| Formula | Space group | System | Method | Remark | Result |
|---|---|---|---|---|---|
| ScZn2Ga2 | I4/mmm | - | r2SCAN+rVV10 | - | volume 16.6 Å³ per atom |
| Dy2CuGa | P4/mmm | - | LDA+U | not the ground state | density of states within about 0.2 eV of the Fermi level 0.853 states/eV per atom; mean Fermi velocity 2.742 10⁵ m/s; spin polarisation near the Fermi level 11.82 %; largest spin moment on one atom 5.015 μB |
| trigonal TiMo2SiC4 | P3m1, No. 156 | neutral carbon-site vacancy (next to 1 Mo and 3 Ti), simulation box of 32 atoms | PBEsol | doubtful: the cell, or its vacuum, may be too small for this result | density of states within about 0.4 eV of the Fermi level 0.317 states/eV per atom |
| L21 CeCu2In | - | neutral copper antisite on the cerium site, simulation box of 32 atoms | r²SCAN | - | density of states within about 0.4 eV of the Fermi level 0.739 states/eV per atom; spin polarisation near the Fermi level 40.09 %; largest spin moment on one atom 0.789 μB |